First-principles data

HSE06 gives CaP3 (#12) an average nearest-neighbor distance at the 10-coordinate Ca site of 3.167 Å.